{"compound": "low-density amorphous InGaZnO4 (5.53 g/cm³)", "system": "Zn atom (bonded to 4 O at 1.92 to 2.03 Å) (the higher in coupling of 2 such), defect-free, melt-quenched sample 2", "method": "LAK on r2SCAN geometries", "remark": "such values missed their lab check; a learned potential made the glass; the sign means little, as η is near 1", "nuclear quadrupole coupling constant C_Q of ⁶⁷Zn [MHz]": 22.8}